First-principles data

At the r²SCAN level, Y2Fe2C [R-3m] shows a formation energy per atom of 0.08 eV atom⁻¹.